Computed values

[G0W0@ωB97X-D3(BJ)//ωB97X-D3(BJ)] gaseous VO, name: vanadium monoxide (remark: not checked against measurements): binding energy of occupied level 1 (counted from the highest, with levels of like energy grouped) = 7.4 eV, binding energy of occupied level 2 (counted from the highest, with levels of like energy grouped) = 8.6 eV, binding energy of occupied level 3 (counted from the highest, with levels of like energy grouped) = 11.9 eV, binding energy of occupied level 4 (counted from the highest, with levels of like energy grouped) = 12.1 eV, binding energy of occupied level 5 (counted from the highest, with levels of like energy grouped) = 26.5 eV, binding energy of occupied level 6 (counted from the highest, with levels of like energy grouped) = 27.4 eV
[HSE06 ΔSCF on r2SCAN geometries] amorphous In-Ga-Zn oxide (In:Ga:Zn = 4:1:1), In atom (with a share of the trapped electrons; neighbours O at 2.09, 2.10, 2.21 and 2.29 Å; nearest metal In at 2.97 Å; 1.62 Å from the defect) at an O vacancy (charge 0; the missing O was bonded to 4 In; nearest metals In at 1.6 Å, In at 1.9 Å, In at 2.0 Å, In at 2.7 Å and In at 3.6 Å) (remark: not checked against measurements; a learned potential made the glass): core-level In 3d binding-energy shift (relative to its element's mean in the defect-free film) = -0.20 eV
[HSE06] silicon-I, platinum–germanium complex (Pt_Si–Ge_Si), total magnetic moment 0 μB for q = +2 and 1 μB for q = +1 (remark: the pair isn't bound at some charges; from an extrapolated curve; such barriers missed their lab check, and real ones can be far lower): classical capture barrier from the configuration-coordinate curves (electron capture at charge +2) = 1.61 eV
[rev-vdW-DF2] inward diffusion of H at the Al-terminated Al3Ti(110) surface, the most weakly bound atom of an adsorbed layer of 10.0 H atoms/nm² (7 per cell), with the others left on the surface, from its most stable site on the surface to that up to 2.15 Å deep (remark: not checked against measurements): overall barrier (without zero-point energy) = 0.42 eV, zero-point correction to the barrier = 0.01 eV, rate prefactor (300 °C) = 8.2e+12 s⁻¹
[HSE06] HfZrO4 (HZO) (Pc, monoclinic), tantalum–strontium complex (Ta_Hf–Sr_Hf), polar orthorhombic phase, Hf and Zr in alternate (001) planes, charge -2, spin 1/2, about C1 symmetry, nucleus: Sr with 8 O at 2.26 to 3.08 Å, part of the defect, 3.52 Å from the atom with the most spin (remark: the isotropic part lacks core polarization): isotropic ⁸⁷Sr hyperfine coupling a = 0.19 MHz, axial ⁸⁷Sr hyperfine coupling b (A∥ = a + 2b) = -0.06 MHz
[r2SCAN] Ru (P63/mmc), free-standing 1.17 nm thick (10-10) film, 10 atomic layers, both faces Ru-terminated and cut 0.78 Å above the next layer, with 8.7 H atoms/nm² adsorbed in an ordered layer on the top face, 300 K, current along [1-210] (remark: not checked against measurements; magnetic here, unlike the bulk, perhaps spuriously; functionals differ widely on its moments): ballistic conductance per width = 18.4 G₀/nm, ballistic conductance per cross-sectional area = 1.22 ×10¹⁵ S/m², ratio to the bulk's ballistic conductance per area = 0.836, ratio to the bulk's conductivity (at the same constant relaxation time) = 0.635, share of the ballistic conductance in the better-conducting spin channel = 53 %, ratio to the clean film's ballistic conductance (along the same crystal direction) = 0.886
[HSE06 on r2SCAN geometries] amorphous Ga-Zn oxide (Ga:Zn = 1:1), Ga atom (bonded to 6 O; 3.89 Å from the defect) at interstitial H (charge -1; as H on metal; nearest metals Zn at 1.7 Å, Zn at 1.7 Å, Ga at 3.1 Å, Ga at 3.2 Å and Ga at 3.4 Å) (remark: such values missed their lab check; a learned potential made the glass; usually not the lowest form at this charge): quadrupole coupling C_Q of ⁷¹Ga = 15.6 MHz
[ωB97M-V/SMD//B3LYP-D4] aqueous oxidation of the Ge-H bond of GeH3-H by peracetic acid with HF, 1 mol dm⁻³ preassociated etchant, 3 further water molecules treated explicitly, oxidation in one elementary step (remark: this method missed its lab check; B3LYP-D4 and ωB97M-V disagree, so the saddle may be misplaced; probably too high, as this functional overestimates saddles with a long O-O bond; ωB97M-V's barriers for Ge and SiGe are far above those from measured etch rates): Gibbs energy barrier at 25 °C (largest rise from the reactants or any minimum reached first) = 136.3 kJ/mol, log10 of the Eyring rate per bond in s⁻¹ (25 °C, 1 mol/L of preassociated etchant) = -11.1
[HSE06] alpha-aluminum oxide, oxygen divacancy (V_O–V_O), total magnetic moment 1 μB for q = +3 and 0 μB for q = +2 (remark: one charge is never the lowest (negative U); a lower electronic state was found; the pair isn't bound at some charges; such energies were too low in their lab check): vertical emission energy if radiative (electron capture at charge +3) = 4.06 eV, vertical photoionization energy (electron release from charge +2) = 6.82 eV, vertical emission energy if radiative (hole capture at charge +2) = 1.29 eV, vertical photoionization energy (hole release from charge +3) = 4.06 eV
[DD-PBE0 on HSE06 geometries] rutile TiO2 (P42/mnm), Mo on Ti's site, charge -1, spin 3/2, about D2h symmetry, nucleus: Mo with 6 O at 2.05 to 2.06 Å, part of the defect and with the most spin (remark: transition-metal guests' couplings missed their lab check; the orbital term is left out, and may be large): isotropic ⁹⁵Mo hyperfine coupling a = 68.6 MHz, axial ⁹⁵Mo hyperfine coupling b (A∥ = a + 2b) = 1.12 MHz
[transition-state theory on HSE06-D3(BJ)//r2SCAN+rVV10] α-cristobalite SiO2(101) with 4.9 single Si-OH groups per nm², reaction O-Hf(NEtMe)3* + iPrOH → O-Hf(NEtMe)2(OiPr)* + HNEtMe (co-reactant's ligand exchange; following O-H* + Hf(NEtMe)4 → O-Hf(NEtMe)3* + HNEtMe; the grafted Hf is bonded to one O and one OH of the surface), 1.63 nm² supercell (remark: r2SCAN+rVV10 missed its lab check on barriers; the products lie above the transition state): log10 of the rate constant of crossing the barrier in s⁻¹ (from the adsorbed state, 100 °C) = 8.9, log10 of the rate constant of crossing the barrier in s⁻¹ (from the adsorbed state, 200 °C) = 9.7, log10 of the rate constant of crossing the barrier in s⁻¹ (from the adsorbed state, 300 °C) = 10.2, log10 of the rate constant of crossing the barrier in s⁻¹ (from the adsorbed state, 400 °C) = 10.6
[HSE06 on r2SCAN geometries] amorphous In-Ga-Zn-O (In:Ga:Zn = 1:4:1), H atom (neighbours Ga at 1.68 Å (which has 4 O), In at 2.02 Å (5 O); nearest O at 2.60 and 2.85 Å) at an O vacancy holding one H (charge 0; as H on metal; the missing O was bonded to 1 In, 1 Ga and 1 Zn; nearest metals In at 1.9 Å, Ga at 1.9 Å, Zn at 2.3 Å, Ga at 3.5 Å and Ga at 3.7 Å) (remark: not checked against measurements; a learned potential made the glass; it may ionize in a larger cell; this form is never the stable one in HSE06): isotropic ¹H hyperfine coupling = 48 MHz, principal ¹H hyperfine value (smallest in size) = 41.0 MHz, principal ¹H hyperfine value (middle in size) = 41.4 MHz, principal ¹H hyperfine value (largest in size) = 61.4 MHz
[r2SCAN+rVV10] Cd adatom on free-standing O-doped 1H-MoTe2 monolayer (one upper-face Te replaced by O) (remark: this method missed its lab check): binding energy (at its deepest site, against the free atom, positive if bound) = 0.62 eV, energy relative to the free atom (at the transition state for passing through) = 2.50 eV, energy relative to bulk Cd (at its deepest site) = 0.71 eV, energy relative to bulk Cd (at the transition state for passing through) = 3.83 eV, energy relative to an adatom on the pristine sheet (at its deepest site) = -0.37 eV, energy relative to an adatom on the pristine sheet (at the transition state for passing through) = 2.75 eV
[LAK with a full core hole on r2SCAN geometries] amorphous In-Ga-Zn-O (In:Ga:Zn = 5:1:6), O atom (neighbours In at 2.09 Å (which has 5 O), Zn at 2.15 Å (4 O), Zn at 2.16 Å (5 O), In at 2.26 Å (6 O)), sample 5, generated by quenching, no defect introduced, smeared by 1 eV, energy axis anchored to the peak position measured for ZnO (remark: not checked against measurements; a learned potential made the glass): peak cross-section of the O K-edge absorption (1st of 4 peaks) = 0.98 Mb, peak cross-section of the O K-edge absorption (2nd of 4 peaks) = 0.68 Mb, peak cross-section of the O K-edge absorption (3rd of 4 peaks) = 0.63 Mb, peak cross-section of the O K-edge absorption (4th of 4 peaks) = 0.42 Mb
[r2SCAN+rVV10] Ga,Sc-codoped t-Hf0.5Zr0.5O2 (P42/nmc) with 3.12% Ga and 3.12% Sc on the cation sublattice and 1.56% of O sites vacant for charge compensation, unstressed, disorder represented by a single Hf15Zr15GaScO63 quasirandom cell (remark: the tetragonal cell is distorted, and is tetragonal only on average): mean Bader charge of Zr = 2.70 e
[LDA] antipolar orthorhombic (Pbca) HfO2 with Gd on 12.5% of the cation sites and compensating vacancies on 3.12% of the O sites, clamped to the polar phase's (001) plane at -2% biaxial strain, in its own lowest orientation, one quasi-random Hf28Gd4O62 cell (remark: not checked against measurements): shortest edge of the pseudocubic cell = 4.923 Å, middle edge of the pseudocubic cell = 5.094 Å, longest edge of the pseudocubic cell = 5.233 Å
[RPBE on rescaled PBEsol geometries] cubic Co (cobalt) (Fm-3m, cubic), foreign Si atom on the (111) crystal face, surface: vicinal (332) (unreconstructed), step: B (close-packed, triangular microfacet), terrace width: 11.3 Å, line density: 1 Si/7.3 Å of step, site: substitutional Si_Co (top layer, mid-terrace): magnetic moment of Si = 0.1 μB
[LDA] rutile TiO2 with 1 Ti replaced by Y and 1 O by Cl in a supercell of 16 formula units, most stable configuration found, cell and ions fully relaxed, Cm symmetry, ideal rutile axes (a ≤ b) (remark: the same calculation in PBEsol on the r2SCAN+rVV10 structure missed its lab check; the rutile cell can't hold a distortion that may lower it; its symmetry isn't settled): optical permittivity along a = 6.66, optical permittivity along b = 6.66, optical permittivity along c = 7.93
[HSE06] β-Ga2O3 (C2/m), Be on Ga's site next to F on O's site, charge +1, spin 1/2, on the Ga site with 4 O at a mean 1.84 Å and the O site with 3 Ga at a mean 1.91 Å, about C1 symmetry, nucleus: Be with 3 O at 1.59 to 1.74 Å and 1 F at 1.71 Å, part of the defect, 1.74 Å from the atom with the most spin: net p spin on the atom (in its PAW sphere) = -0.006 electrons
[r2SCAN+rVV10] Co_4 cluster on the clean m-ZrO2(-111) surface, lowest-lying isomer found, unreacted with the support (remark: this method missed its lab check; rests on an intact structure that is metastable against reacting with the surface): binding energy per atom against isolated adatoms (positive if bound) = 1.01 eV, energy to detach one atom as an isolated adatom = 1.29 eV
[r2SCAN molecular dynamics] (111) surface of aluminum, initially bare, with 3.6 oxygen atoms added per square nanometer, recoil ejection of Al from the surface, Al kicked along the outward surface normal, bonded to the surface by 6 Al-Al and 2 Al-O bonds, 0.61 Å beneath the topmost atom, 0.83 nm² supercell, T = 0 K (remark: this method missed its lab check on differences between elements' cohesive energies; from the kinematics of one elastic head-on hit from behind, so not a sputtering threshold): minimum He ion energy to give the threshold recoil = 14.8 eV, minimum Ne ion energy to give the threshold recoil = 6.81 eV, minimum Ar ion energy to give the threshold recoil = 6.92 eV, minimum Kr ion energy to give the threshold recoil = 9.04 eV, minimum Xe ion energy to give the threshold recoil = 11.8 eV, minimum electron energy to give the threshold recoil = 76.3 keV
[harmonic transition-state theory on optB88-vdW//rev-vdW-DF2] reaction cyclo[CH2CHCHCHCHCH]* → C6H6* + H* on Al/Ru-terminated RuAl(110) (remark: the same calculation in rev-vdW-DF2 missed its lab check on barriers): log10 of the forward rate constant in s⁻¹ (200 °C) = 7.7, log10 of the forward rate constant in s⁻¹ (300 °C) = 8.7, log10 of the forward rate constant in s⁻¹ (400 °C) = 9.4, log10 of the backward rate constant in s⁻¹ (300 °C, per site at unit coverages) = 4.2
[HSE06] alpha-germanium, tin–nitrogen complex (Sn_Ge–N_Ge), trigonal C_3v center with net charge 0, cell parameters taken from experiment: mean distance from N to 3 Ge neighbours (for the defect's N, 64-site cell, one k-point) = 2.102 Å
[LDA] rutile-type TiO2–HfO2 superlattice with (101) interfaces, layers alternately 1 and 3 cation planes thick, stress-free, space group Pc, axes in the ideal rutile setting (remark: the same calculation in r2SCAN+rVV10 missed its lab check; the cell is polar, so this may be a frozen ferroelectric's response; undoped rutile TiO2 comes out much too soft): soft-mode frequency along a = 215 cm-1, soft-mode frequency along b = 187 cm-1, soft-mode frequency along c = 251 cm-1, soft-mode share of the ionic permittivity along a = 0.51, soft-mode share of the ionic permittivity along b = 0.19, soft-mode share of the ionic permittivity along c = 0.24
[r2SCAN] MgZnO2 (Pmc21) with In on 6.25% of the Zn sites (1.3×10²¹ cm⁻³), ordered alloy, periodic array of neutral dopants, at the undoped r2SCAN lattice, no spin-orbit coupling (remark: not checked against measurements): Fermi level above the conduction band edge (undoped host with as many electrons in jellium) = 1.101 eV
[r2SCAN + T-matrix] rhombohedral ZnInGaO4 (indium gallium zinc oxide) (R3m, rhombohedral), titanium atom occupying a zinc lattice site, modeled as ordered, charge state q = +2 (remark: not checked against measurements; the defect's scattering is probably a little low; a charged defect's resonance can depend on the cell's size; the real, disordered material conducts heat much less well): lowest resonant phonon-scattering frequency (sharp or broad, from the scattering phase shifts) = 2.5 THz
[transition-state theory with Eckart tunneling on r2SCAN-D4//ωB97X-D3(BJ)] gas-phase reaction Hf(N(CH3)2)3Cp + cyclo[CH2SiH2CH2SiH2] → Hf(CH2SiH2CH2SiH2(cyclo[CHCHCHCHCH]))(N(CH3)2)3, second reactant: a molecular model of a carbosilane ring of two Si; surface modeled: a low-k organosilicate (remark: not checked against measurements; another of the model's groups binds in the highest saddle, which may lie too low): log10 of the rate constant in cm³ molecule⁻¹ s⁻¹ (100 °C, high-pressure limit) = -42.5, log10 of the rate constant in cm³ molecule⁻¹ s⁻¹ (200 °C, high-pressure limit) = -36.9, log10 of the rate constant in cm³ molecule⁻¹ s⁻¹ (300 °C, high-pressure limit) = -33.2, log10 of the rate constant in cm³ molecule⁻¹ s⁻¹ (400 °C, high-pressure limit) = -30.5
[ωB97M-V//ωB97X-D3(BJ)] gas-phase ligand exchange Hf(N(CH3)2)4 + Zn(C2H5)2 → Hf(N(CH3)2)3(C2H5) + Zn(N(CH3)2)(C2H5) (remark: not checked against measurements): reaction enthalpy at 298 K = 70.5 kJ/mol, Gibbs energy of reaction at 100 °C and 1 bar = 65.6 kJ/mol, Gibbs energy of reaction at 200 °C and 1 bar = 63.9 kJ/mol, Gibbs energy of reaction at 300 °C and 1 bar = 62.0 kJ/mol, Gibbs energy of reaction at 400 °C and 1 bar = 60.1 kJ/mol
[HSE06] monoclinic Al7InN8 (Cm, monoclinic), lithium atom occupying an aluminum lattice site, atomically ordered alloy, substitution at the 2a Wyckoff site, 4 neighbouring N atoms, average site–N distance 1.91 Å (remark: a lower state may be missing; a further charge may be stable): lowest stable charge = -2 e
[LAK on r2SCAN geometries] amorphous indium gallium oxide with an atomic In:Ga ratio of 1:5, Ga atom (bonded to 4 O; 3.20 Å from the defect) at an O vacancy (charge +2; the missing O was bonded to 3 Ga; nearest metals Ga at 2.1 Å, Ga at 2.5 Å, Ga at 2.8 Å, Ga at 3.1 Å and Ga at 3.2 Å) (remark: such values missed their lab check; a learned potential made the glass): quadrupole coupling C_Q of ⁷¹Ga = 20.7 MHz
[RPBE//rev-vdW-DF2] the reaction SiH3CH3* → CH3* + SiH3* on Ru/Si-terminated CsCl-type RuSi(110) precovered with 14.4 Si per nm², 0.97 nm² cell: energy of the transition state relative to the gas-phase reactant = 2.35 eV
[harmonic transition-state theory on optB88-vdW//rev-vdW-DF2] Ir(CH2CHCH2)3* dissociation to Ir(CH2CHCH2)2(CH2CCH2)* + H* on CH2CHCH2/Ir(111) with 1.9 CH2CHCH2 species/nm², supercell area of 1.61 nm² (remark: the same calculation in rev-vdW-DF2 missed its lab check on clean surfaces' barriers; any barrier to entering the layer is left out; may be too fast, as any rise to the separated fragments isn't counted): log10 of the reaction probability per collision from the gas (300 °C, if the layer doesn't block it) = -0.2